Computed values

| crystal | space group | case | functional | remark | result |
|---|---|---|---|---|---|
| Ti₂Pt₉Ge | P4/mmm | copper replacing platinum (CuPt) (site 1 of 4), 1 in 18 | r²SCAN+rVV10 | - | D(E) averaged from about 0.4 eV below to about 0.4 eV above EF 0.511 states/eV per atom |
| Nb₄O₅ | P4₂/nmc | tungsten replacing niobium (WNb), 1 in 16 | r²SCAN | - | a-axis length 6.645 angstrom; unit-cell parameter c 4.810 angstrom; ⟨d⟩ from the doped site to its 5 NNs 2.115 angstrom; change in cell volume per atom -0.491 % |
| Ag₃Ga₂AlSe₆ | I-4 | thallium replacing gallium (TlGa) (site 2 of 3), 1 in 4 | HSE12s | - | theoretical widest gap in the density of states around EF 1.473 eV; theoretical energy gap between occupied and unoccupied states 1.473 eV |
| Pd₅Au₂Sb(100) surface | I4/mmm | 8.2 Å film | GGA-PBEsol | - | surface formation energy 1.49 J m-2 |
| NiAuSn₄(001) surface | P2₁/c | 13.2 Å film | rev-vdW-DF2 | doubtful: it includes the strain energy of another functional's geometry | surface formation energy 0.49 J m-2 |
| Rb₂MgClBr₃(100) surface | Immm | 5.0 Å film | r²SCAN+D3(BJ) | - | ionization potential (IP) 6.05 eV |
| Ca₃SiO₅ | P6₃mc | fluorine replacing oxygen (FO) (site 3 of 3), 1 in 20 | HSE | - | a-axis length 7.183 angstrom; unit-cell parameter c 5.555 angstrom; ⟨dNN⟩ at the dopant site 1.889 angstrom; change in cell volume per atom 0.783 % |
| Co₈Pt₃ | C2/m | - | PET-OMat-S (machine-learned potential) | - | θD^el 374.9 K |
| Nb₃AuN | R-3m | indium replacing gold (InAu), 1 in 7 | GGA-PBEsol | - | substitution energy 0.56 eV |
| Rb₃CrH₆ | Fm-3m | neutral missing rubidium atom (VRb) (12-fold site), 40-atom cell, from the pure elements | GGA-PBEsol | - | E_form 2.49 eV |
| W2O3I4 | C2/m | - | HSE | doubtful: it includes the strain energy of another functional's geometry | formation energy -1.07 eV per atom |
| Ti₃Ni₃Ge₂Si(10-10) surface | P-62m | 16.0 Å film | HSE12s | doubtful: it includes the strain energy of another functional's geometry | surface formation energy 2.46 J m-2 |
| BaV2P2 | I4/mmm | Mo substituting for V, 1 in 10 | GGA-PBEsol | - | D(E) averaged from about 0.4 eV below to about 0.4 eV above EF 0.623 states/eV per atom |
| Nb₈ReN₉ | Cm | close pair | r²SCAN | - | D(E) averaged from about 0.4 eV below to about 0.4 eV above EF 0.261 states/eV per atom |
| ZrV₄W | F-43m | neutral missing vanadium atom (Va_V), 24-atom cell | optB86b-vdW | - | D(E) averaged from about 0.4 eV below to about 0.4 eV above EF 1.221 states/eV per atom |
| Cu2I3 | Cc | (010) surface, 18.4 Å film | SevenNet-0 (machine-learned potential) | - | surface formation energy 0.07 J m-2 |
| Pd₂AsTe(010) surface | P2₁/c | 9.7 Å film | PET-MAD-S 1.6 (machine-learned potential) | - | surface formation energy 0.65 J m-2 |
| MgCdZn2O4 | P-42m | Al substituting for Mg, 1 in 4 | r²SCAN | doubtful | substitution energy -0.84 eV |
| Ca3Sn | P63/mmc | (10-11) surface, 8.2 Å film | SevenNet-l3i5 (machine-learned potential) | - | surface formation energy 0.52 J m-2 |
| MgZn₇S₅Se₃ | P3m1 | neutral sulfur antisite on the selenium site (SSe) (site 3 of 3), 48-atom cell, from the pure elements | N12 | doubtful: it includes the strain energy of another functional's geometry | E_form -0.23 eV |
| Rb3NiO2 | P42/mnm | Rh substituting for Ni, 1 in 4 | HSE | doubtful: two programs disagree under PBEsol | M_tot per cell 5 Bohr magnetons; largest local magnetic moment (spin contribution) 1.232 Bohr magnetons |
| Ba₂LaRuO₆ | R-3 | carbon replacing oxygen (CO), 1 in 18 | r²SCAN+D3(BJ) | not the ground state; doubtful: it includes the strain energy of another functional's geometry | substitution energy 5.96 eV |
| LaAuIn5 | P4/mmm | Cd substituting for In (12-fold site), 1 in 20 | HSE | doubtful: it includes the strain energy of another functional's geometry | substitution energy 0.04 eV |
| MoIr6Rh | P-6m2 | neutral B interstitial, 24-atom cell, from the pure elements | HSE | doubtful: it includes the strain energy of another functional's geometry | E_form 1.12 eV |
| PbSnSSe | Pm | two-dimensional (2D) nanosheet, 1 layer | HSE | - | theoretical E_gap 1.35 eV |
| Sn2HgBi2 | P-1 | (001) surface, 17.2 Å film | DFT-LDA | - | work function Φ 4.34 eV |
| CaAuAl4Ge2 | R-3m | neutral Ge vacancy, 32-atom cell, from the pure elements | r²SCAN+SOC | - | E_form 2.16 eV |
| Nb5CrMn4 | P4/mmm | - | HSE | doubtful: it includes the strain energy of another functional's geometry | formation energy 0.50 eV per atom |
| ZrSi2-type HfGe₂(100) surface | - | 7.6 Å film | GGA-PBEsol | - | D(E) averaged from about 0.2 eV below to about 0.2 eV above EF 0.689 states/eV per atom |
| 9R-BaRuO3 | R-3m | Nb substituting for Ru (site 1 of 2), 1 in 6 | GGA-PBEsol | - | D(E) averaged from about 0.4 eV below to about 0.4 eV above EF 0.513 states/eV per atom |
| In₂Al₃P₃As₂(010) surface | Cm | 8.1 Å film | SOGGA | - | ionization potential (IP) 5.33 eV |
| Ti3IrCo2 | P-3m1 | Mn substituting for Co (site 2 of 3), 1 in 12 | HSE | - | D(E) averaged from about 0.4 eV below to about 0.4 eV above EF 0.362 states/eV per atom; spin polarization ratio near the Fermi energy 58.33 %; M_tot per cell 14.07 Bohr magnetons; largest local magnetic moment (spin contribution) 1.814 Bohr magnetons |